Simulation summary

Calculations on the etch step (*Si)GeBr3 → *SiBr + GeBr2(g) (GeBr2 leaving) on Si(111), with one H on each top Si atom (1.15 nm² cell) with r2SCAN+rVV10 yield a ZPE correction to E_a of -0.02 eV and a zero-point vibrational energy correction to the reaction energy, final state the separated products of -0.03 eV.

Calculations on the etch step (*O)SiF3 + FNO(g) → *ONO + SiF4(g) (FNO breaking the last Si-O back bond; once the site has reacted with 2 HF) on amorphous SiO2 surface with a coverage of 4.1 OH/nm² (at the Si that starts bonded to F at 1.56, F at 1.57, F at 1.57 and O at 1.60 Å, whose 1.60 Å bond breaks, 1.45 nm² cell) with r2SCAN+rVV10 (remark: one patch of a glass that a learned potential made; one site of one small amorphous model; the surface is metastable, as it has a lower form) yield a vibrational zero-point correction to ΔE‡ with respect to the pre-reaction adsorption complex of 0.00 eV, a ZPE correction to the transition-state energy relative to the separated reactants of 0.02 eV, a ZPE(adsorbed reactant state) − ZPE(separated reactants) of 0.02 eV and a zero-point vibrational energy (ZPVE) correction to the reaction energy, with reactants and products at infinite separation of 0.01 eV.